* alpha-Al2O3 in R-3c, Y on Al's site next to Zn on Al's site, charge 0, spin 1/2, about C1 symmetry, nucleus: Al with 6 O at 1.84 to 1.98 Å, 1.87 Å from the atom with the most spin: PBEsol on HSE06 geometries aluminum-27 nuclear quadrupole coupling eQV_zz/h -2.52 MHz, Voronoi spin population of the atom -0.004 electrons
* amorphous phase of In-Ga-Zn-O with 2:3:1 cation stoichiometry, In atom (bonded to 6 O; 3.98 Å from the defect) at an O vacancy with one H 4.2 Å away (charge -1; as H on metal; the missing O was bonded to 2 In and 2 Ga; the metals nearest to the vacant site are In at 1.6 Å, Zn at 1.8 Å, Ga at 1.9 Å, Ga at 3.1 Å and Ga at 3.6 Å): LAK on r2SCAN geometries (remark: such values missed their lab check, which had only other elements; a learned potential made the glass; it may ionize in a larger cell; metals trap two of the electrons, and in HSE06 such forms are almost never as stable as charge +1) C_Q (e²qQ/h) of ¹¹⁵In -241 MHz